PBEsol, with HSE06's band energies gives lead iodide (P6$_3$/mmc) (carriers: electrons) a proportion of the resistance to electron transport arising from acoustic phonon modes of 0.0 % and a m*$_{DOS}$ (electrons, HSE06 bands) of 1.17 m₀.